Calculated properties

With DFT-r2SCAN, we obtain for TiMnGaC (space group P-3m1) an E$_f$ of -0.5 eV per atom.